First-principles data

| Crystal | Space group | System | Method | Remark | Result |
|---|---|---|---|---|---|
| gas-phase dissociation BH(NMe3)⁺ → B(NMe3) + H⁺ | - | - | ωB97M-V//ωB97X-D3(BJ) | not checked against measurements | ΔE of dissociation at 0 K 11.44 eV |
| amorphous In-Ga-Zn-O (In:Ga:Zn = 4:1:1) | - | O atom (bonded to 2 In and 2 Zn; 1.69 Å from the defect) at interstitial H (charge -1; as a hydroxyl; nearest metals In at 2.3 Å, Zn at 2.4 Å, In at 2.5 Å, Zn at 2.5 Å and In at 2.7 Å) | LAK on r²SCAN geometries | such values missed their lab check; a learned potential made the glass; it may ionize in a larger cell; metals trap two of the electrons, and in HSE06 such forms are almost never as stable as charge +1 | C_Q(¹⁷O) -2.14 MHz |
| a-HfO₂ with OH coverage of 6.7 nm⁻² | - | Cl atom (bonded to Zr, and to Hf of the surface; Cl-Zr 2.66 Å, Cl-surface Hf 2.68 Å) of intact adsorbed ZrCl4, coverage 0.84 per nm² | HSE06 ΔSCF on r²SCAN+rVV10 geometries | not checked against measurements; one small patch, and a learned potential made the glass; a bond of the surface opens | chemical shift ΔE_b of the chlorine 2p3/2 binding energy relative to chlorine bonded to zirconium in ZrCl₄ vapour -2.96 eV |
| gas-phase ion-pair formation e⁻ + Te(OH)(OEt) → Te(OH)⁻ + OEt⁺ (rearranged) + e⁻ | - | - | r²SCAN-D4//ωB97X-D3(BJ) | not checked against measurements | 0 K thermochemical limit for the reaction 6.89 eV |
| RP-type layered perovskite Ca₂HfO₄ | - | stress-free, space group Pbca, the ideal Ruddlesden-Popper cell's axes a ≤ b | PBEsol on r²SCAN+rVV10 geometries | not checked against measurements | average Born effective charge of Ca along the a axis 2.31 e; mean calcium dynamical effective charge along the b axis 2.32 e; average dynamical effective charge of calcium in the c direction 2.50 e; average Born effective charge of Hf along the a axis 5.51 e; mean hafnium dynamical effective charge along the b axis 5.51 e; average dynamical effective charge of hafnium in the c direction 4.83 e |
| Zr | P6₃/mmc, no. 194 | I2-type BSF on (0001), under 3% tensile strain along the plane's normal, counting the work against that constant stress | PBEsol on r²SCAN geometries | not checked against measurements | planar fault energy 206 mJ/m² |
| gas-phase reaction BeEt2 → BeHEt + C2H4 | - | - | CCSD(T)//PBE0-D3(BJ) | not checked against measurements | ΔH(298 K) of reaction 120.0 kJ/mol |
| an isolated pair of neutral Cd and Te atoms | - | lowest electronic state found, relative to the separate atoms | scalar-relativistic MP2 | not checked against measurements | interaction energy at a separation of 0.7 Å 1150.3 eV; interaction energy at a separation of 1 Å 286.5 eV; interaction energy at a separation of 1.1 Å 181.3 eV; interaction energy at a separation of 1.2 Å 115.1 eV; interaction energy at a separation of 1.3 Å 73.62 eV; interaction energy at a separation of 1.4 Å 47.35 eV |
| Y_Hf–V_O complex at the 180° (110) domain wall in orthorhombic Pca2_1 Hf₀.₅Zr₀.₅O₂ | - | with the tetragonal pattern reversed and the polar layers in register, cations ordered in planes that alternate along c, charge +1, defect at (0, 0, 0) and (0.25, -0.25, -0.25) of the non-polar parent's cell, 3-fold O site, one defect per 74 Å² of wall, wall moving with oxygen crossing the cation plane | HSE06 on r²SCAN+rVV10 geometries | not checked against measurements; depends on the cell's width | energy barrier for moving the defect-free domain wall over the same wall area 0.283 eV |
| NiSi | Pnma, no. 62 | point defect Ge_Ni | r2SCAN | - | point-defect relaxation volume from a 192-site supercell calculation 9.8 Å³; distance from the point-defect atom to the closest silicon atom 2.44 Å; distance of the Ge defect atom from the centre of its site 0.06 Å; Bader charge of the Ge defect atom -0.18 e |
| NaTaO₃ perovskite | - | (001) film at 0% biaxial strain, space group Pnma, pseudocubic axes a ≤ b, single domain at 0 K and fixed strain | r²SCAN+rVV10 with PBEsol's Born charges and ε∞ | this method missed its lab check; the soft mode is very sensitive to the pseudopotentials | secant permittivity along the film normal between ±1 MV/cm 114; out-of-plane polarization change ΔP_⊥ under an applied field of 1 MV/cm 10.00 μC/cm2; electrostatic energy density stored at 1 MV/cm along the film normal 4.45 J/cm³ |
| HfZrO4 | Pc | Ga on Hf's site, polar orthorhombic phase, Hf and Zr in alternate (001) planes, charge +1, spin 1, about C1 symmetry, nucleus: O with 1 Hf at 2.02 Å, 1 Zr at 2.12 Å and 1 O at 2.26 Å, 2.86 Å from the atom with the most spin | r²SCAN on HSE06 geometries | a lower, rearranged state exists | e²qQ/h for ¹⁷O -9.22 MHz; atomic spin population (Voronoi partitioning) 0.554 electrons |
| gaseous Pt(MeCp)(CH3)3 | - | 10 Pa in 100 Pa of N2 | unimolecular rate theory on ωB97M(2)//PBE0-D3(BJ) | the same calculation in ωB97M-V missed its lab check on main-group rates; faster routes may be missing | upper bound on the total one-step unimolecular decomposition rate constant, as log10(k/s⁻¹), at 100 °C -13.3; upper bound on the total one-step unimolecular decomposition rate constant, as log10(k/s⁻¹), at 200 °C -6.5; upper bound on the total one-step unimolecular decomposition rate constant, as log10(k/s⁻¹), at 300 °C -2.1; upper bound on the total one-step unimolecular decomposition rate constant, as log10(k/s⁻¹), at 400 °C 1.0; temperature for an upper-limit total one-step unimolecular decomposition rate of 0.01 s⁻¹ 300 °C |
| amorphous In-Ga-Zn-O (In:Ga:Zn = 2:1:2) | - | O atom (bonded to 2 In and 1 Ga at 1.88 to 2.12 Å), defect-free, quenched sample 2 | r²SCAN with semicore states | such values missed their lab check; a learned potential made the glass | C_Q(¹⁷O) 5.22 MHz |
| Si(100)-(2×1), with one H on each dimer atom | - | inhibitor layer of 3-hexyne (bound by hexyne + H* → C6H11*), 1.18 nm² cell | rev-vdW-DF2//r²SCAN+rVV10 | r2SCAN+rVV10 missed its lab check on layers' densities and losses; this layer may not form | reaction energy per added molecule from 0 to 0.8 per nm² -2.04 eV; reaction energy per added molecule from 0.8 to 1.7 per nm² -2.15 eV; reaction energy per added molecule from 1.7 to 2.5 per nm² -2.10 eV; reaction energy per added molecule from 2.5 to 3.4 per nm² -1.73 eV; reaction energy per added molecule from 3.4 to 4.2 per nm² -0.22 eV |
| (100) germanium with a 2×1 dimer reconstruction and every dimer atom singly H-terminated | - | etch step (*Ge)2(*GeH)GeH + HBr(g) → (*Ge)2(*GeH)GeBr + H2(g) (HBr replacing H), 1.28 nm² cell | transition-state theory on HSE06-D3(BJ)//r²SCAN+rVV10 with a CCSD(T) cluster correction | r2SCAN+rVV10 missed its lab check on barriers; a lower path may exist | log base 10 of the number of barrier crossings per second per open site from the gas at 25 °C and 1 Torr -16.6; log base 10 of the number of barrier crossings per second per open site from the gas at 250 °C and 1 Torr -8.0; log base 10 of the number of barrier crossings per second per open site from the gas at 600 °C and 1 Torr -3.2; decadic logarithm of the barrier-crossing rate constant in s⁻¹ from the adsorbed state at 25 °C -10.6; decadic logarithm of the barrier-crossing rate constant in s⁻¹ from the adsorbed state at 250 °C -0.5 |